A-site-ordered spinel CuInCr4Se8 (FM configuration) was studied in HSE06, where its net magnetic moment μ equals 0.86 μ_B/atom.
Within rev-vdW-DF2, SiSSe (P21/c) (+2% uniaxial strain along [001]) (remark: doubtful: two programs disagree under rev-vdW-DF2) is found to have a directionally averaged hole effective mass (harmonic mean) of 1.684 m0.
Within rSCAN, RbY2TlSe4 (P-6m2, no. 187) is found to have a computed Eg (direct) of 2.929 eV.
PdPtNi2Ge2 (P4mm, no. 99) was studied in r2SCAN+rVV10, where its density of states within about 0.2 eV of the Fermi energy equals 0.184 states/eV per atom.